one He atom on free-standing monolayer h-BN with a divacancy was studied in r2SCAN+rVV10, where its ΔE_ZPE from the free gas to the transition state for permeation equals 0.075 eV.